[MACE-MPA-0 (machine-learned potential)] Cd2CuInSe4 (space group Cm): average volume per atom = 28 A^3/atom
[mBEEF] W₂Pd₂TiHf (space group Imm2), +1.5% [010] uniaxial strain: average volume per atom = 17 A^3/atom